Calculated properties

formula  space group  case  method  remark  result
clean Si(001)-2×1  -  band of the As-H stretch of AsH2 bonded to Si (the higher in wavenumber of 2 such; one mode per cell) at the reacting site after the step AsH3(g) → AsH2* + H* (at the two atoms of one dimer (bare Si and bare C)), 2.4 nm² cell  rev-vdW-DF2  the product may have lower forms  mean length of the stretching bonds 1.538 Å
atomic H on Al-terminated Al3Ti(110) with 17.1 H per nm² preadsorbed  -  1.4 nm² cell  rev-vdW-DF2  the search may have missed a lower arrangement of the layer  net Bader charge on the adsorbate -0.82 e; work function change on adsorption 0.02 eV; highest harmonic wavenumber of the adsorbate 1199 cm-1
bare, unpassivated (-111) surface of the monoclinic polymorph of ZrO2  -  N atom (bonded to 2 C and Zr, and to Zr of the surface; one of 2 alike) of intact adsorbed Zr(NMe2)4, coverage 0.75 per nm²  HSE06 ΔSCF on r2SCAN+rVV10 geometries  not checked against measurements; at best metastable, as a reacted form is lower  core-level N 1s binding-energy shift (relative to N bonded to 2 C and Zr in gaseous Zr(NMe2)4) -0.17 eV
neutral Ge–O bond hydrolysis in GeH(SiH3)2–OH (SiGe cluster model) in water  -  3 further explicit waters, in pure water, associative path  ωB97M-V/SMD//B3LYP-D4  this method missed its lab check  gas-phase electronic part of the Gibbs energy barrier at 25 °C 81.4 kJ/mol; continuum solvation part of the Gibbs energy barrier at 25 °C -20.6 kJ/mol; zero-point part of the Gibbs energy barrier at 25 °C -0.3 kJ/mol; thermal enthalpy part of the Gibbs energy barrier at 25 °C 0.2 kJ/mol; entropic (-TΔS) part of the Gibbs energy barrier at 25 °C 42.6 kJ/mol
α-cristobalite SiO2(101) with a single-silanol density of 4.9 nm⁻²  -  band of the Si-O stretch of OH bonded to Si (mixed with the motion of the slab's own bonds; bend of OH bonded to Si; the higher in wavenumber of 2 such; 7 modes per cell) at the reacting site before the step Zr-O-H* + HfCl4 → Zr-O-HfCl3* + HCl (earlier: ZrCl4 binds at O-H and loses Cl as HCl, then H2O replaces the grafted group's Cl with OH, releasing HCl (three times)), 1.6 nm² cell  DFT (PBEsol)  not checked against measurements  infrared intensity (per cell, field normal to the surface) 480 km/mol
perovskite BaZrO3 with 2 N for O and 1 O vacancy in 8 formula units  -  lowest arrangement found, stress-free, space group P1  DFT-LDA  not checked against measurements  calculated band gap 2.08 eV
reaction Ni(tmeda)Cl2* + SiCl3* → Ni(tmeda)Cl* + SiCl4* on Ni/Si-terminated NiSi(010) (axes b < a < c)  -  tmeda: tetramethylethylenediamine  r2SCAN+rVV10//rev-vdW-DF2  this method puts whole depositions too far uphill  reaction energy (each species adsorbed separately) 0.64 eV
hydroxylated (001) face of monoclinic-phase HfO2 bearing 7.6 bridging OH groups per square nanometer  -  surface O atom (bonded to H and 2 Hf; donating an H bond to O; 0.3 Å below the adsorbate-free surface's top heavy atom) beside the adsorbed product of the step O-H* + (O)2HfCl2* → (O)3HfCl* + HCl (earlier: HfCl4 binds at O-H and loses Cl as HCl, then the grafted group loses Cl as HCl to another O-H), coverage 0.95 per nm²  r2SCAN+rVV10  the product may have lower forms  bond length O-H 1.00 Å; shortest bond length O-Hf 2.10 Å; longest bond length O-Hf 2.15 Å; hydrogen-bond length from H to its acceptor (donated to O) 1.61 Å
Pt2Al3  P-3m1, trigonal  isolated [2-1-10] wire in vacuum, 1.18 nm in diameter,, 29 atoms per repeat, as Al17Pt12  RPBE on rescaled r2SCAN geometries  this method missed its lab check on elements' work functions; partly reconstructed from the ideal cut  work function 4.14 eV
clean (0001) surface of ruthenium  -  band of the C-C stretch of CH bonded to two C and Ru (mixed with the bend of CH bonded to two C and Ru; the 2nd highest in wavenumber of 5 such; 2 modes per cell) at the reacting site after the step RuCp2 → Ru(C5H5)* + C5H5*, 1.0 nm² cell  rev-vdW-DF2  the product may have lower forms  mean length of the stretching bonds 1.460 Å
the reaction Hf(N(CH3)2)3Cp(NH)* + H* → Hf(N(CH3)2)2Cp(NH)* + HN(CH3)2* on Hf/N-terminated HfN(100)  -  -  r2SCAN+rVV10//rev-vdW-DF2  the same calculation in rev-vdW-DF2 missed its lab check; a much lower path may exist; only an estimate, as no saddle converged  activation barrier from the separately adsorbed reactants 2.06 eV
Ge(001)-(2×1) with no spectator adsorbates around the reaction site  -  reaction AlCl2* → AlCl* + Cl* (decomposition of an adsorbed fragment; the group's Cl moves to a surface Ge atom that is bonded to its site, and its Al atom bonds to a surface Ge atom that is two bonds from its site) at neighbouring atoms of two dimers in one row (Ge-AlCl2 and Ge-Cl), 2.56 nm² cell  rev-vdW-DF2//r2SCAN+rVV10  r2SCAN+rVV10 missed its lab check on barriers; a higher saddle may lie on the way; a state with two lone dangling bonds may have a lower, spin-polarized form; the surface rearranged as it relaxed  activation barrier 1.38 eV; reverse barrier 0.15 eV
perovskite CaTiO3:Bi,Na (1 Bi_Ca + 1 Na_Ca per 8 f.u.)  -  lowest arrangement found, stress-free, space group Pm  r2SCAN+rVV10  not checked against measurements  mean bond length of Ca 2.467 Å; shortest bond of Ca 2.318 Å; effective coordination number of Ca 7.7; largest displacement of Ca from its ideal site 0.29 Å; mean bond length of Bi 2.462 Å; shortest bond of Bi 2.361 Å
3C-SiC  -  substitutional molybdenum on the silicon site (Mo_Si), net spin 0 μB at charge +2 and 1 μB at charge +1  hybrid DFT (HSE06)  from an extrapolated curve; such barriers missed their lab check, and real ones can be far lower  classical capture barrier from the configuration-coordinate curves (electron capture at charge +2) 1.24 eV
aqueous reaction HOOCCOOH + Al(OH)2(NHAl(OH)2(H2O))(H2O) → Al(OH)2(OC(O)(C(O)(OH)))(H2O) + Al(OH)2(NH2)(H2O)  -  undissociated molecules at 1 mol/L in pure water, no explicit solvent  DLPNO-CCSD(T)/CBS//B3LYP-D4 plus ωB97M-V/SMD solvation  checked against only a few measurements  Gibbs energy of reaction at 25 °C -56.1 kJ/mol
a-InZnO (In:Zn = 5:1)  -  In atom (bonded to 6 O; to 5 O without the defect; 3.52 Å from the defect) at interstitial H (charge -1; as a hydroxyl; nearest metals Zn at 2.3 Å, Zn at 2.6 Å, In at 2.7 Å, In at 2.7 Å and In at 3.0 Å)  LAK on r2SCAN geometries  such values missed their lab check, which had only other elements; a learned potential made the glass; it may ionize in a larger cell; metals trap two of the electrons, and in HSE06 such forms are almost never as stable as charge +1; includes a lasting rearrangement of the glass  quadrupole coupling C_Q of ¹¹⁵In -222 MHz
HBr/m-WO3(001) at a coverage of 3.7 HBr per nm², starting from the clean surface  -  1.08 nm² cell  r2SCAN+rVV10  from a provisional projection  mean Br-W ICOHP (added Br bonded to 1 W) -2.91 eV; mean Br-W bond order ICOBI (added Br bonded to 1 W) 0.53
V_O near an interface of ZrO2/SiO2/Si(001)  -  1.7 Å into the amorphous SiO2 from interface 3, the second interface of SiO2 with ZrO2, at a site bonded to 2 Si  HISS  one site in one model; includes a wider rearrangement of the stack; not converged with the cell's size; the same calculation in HSE06 missed its lab check  transition level above valence band of Si (+2/0) 0.33 eV
gas-to-solid reaction Mo(N(CH3)2)4(g) + 4 Si2Cl6(g) → MoSi2(s) + 6 SiCl4(g) + 4 CH3NCH2(g) + 2 H2(g)  -  -  CCSD(T) with measured sublimation enthalpies and rev-vdW-DF2's formation energy of the solid  -  reaction enthalpy at 298 K -0.44 eV
subsurface interstitial O under the Si/Ti-terminated TiSi(210) surface  -  axes b < c < a, the most weakly bound atom of an adsorbed layer of 5.1 O atoms/nm² (5 per cell), with the others left on the surface, most stable site up to 2.15 Å deep  BEEF-vdW on rescaled rev-vdW-DF2 geometries  the same calculation in rev-vdW-DF2 missed its lab check on pure metals  energy relative to O on the surface 1.38 eV
AlN  -  complex formed by substitutional zinc on the aluminum site and substitutional germanium on the aluminum site (Zn_Al–Ge_Al), charge +1, spin 1/2, about C1 symmetry, nucleus: N with 3 Al at 1.85 to 1.89 Å and 1 Zn at 1.95 Å, 3.29 Å from the atom with the most spin  PBEsol on HSE06 geometries  -  isotropic ¹⁴N hyperfine coupling a 1.68 MHz; axial ¹⁴N hyperfine coupling b (A∥ = a + 2b) 3.75 MHz; quadrupole coupling eQVzz/h of ¹⁴N 1.07 MHz; net spin on the atom (in its Voronoi cell) 0.074 electrons
interstitial H in amorphous In-Mg oxide (In:Mg = 5:1)  -  charge +1, as a hydroxyl whose O is bonded to Mg at 2.05 Å, Mg at 2.15 Å, In at 2.19 Å, with the next O 1.89 Å from H  DFT (r2SCAN)  a learned potential made the glass; this method's wavenumbers just missed their lab check  harmonic O-H stretch wavenumber 3408 cm-1; O-H bond length 0.980 Å; Bader charge of H 0.60 e
V_S carrying 2 extra F atoms near the amorphous HfO2/single-layer MoS2 interface  -  1.5 Å into the monolayer MoS2 from interface 1  HSE06+D3(BJ)  one site in one model  net spin moment (charge state +1) 1 μB; largest Hirshfeld spin of one atom, on O (charge state +1) 0.64 μB
bare Ta(110)  -  reaction CoCp(CO)2 → Co(C5H5)(CO)* + CO* (dissociative adsorption), 1.23 nm² cell  RPBE//r2SCAN+rVV10  r2SCAN+rVV10 missed its lab check on barriers; a structure isn't fully relaxed  activation barrier (from the adsorbed state) 0.29 eV; transition-state energy (relative to the separated reactants) -3.46 eV